Simulation summary

Compound	Space group	Functional	Volume per atom [Å³/atom]
trigonal KZnInCl6	P312	SevenNet-0 (machine-learned potential)	29.1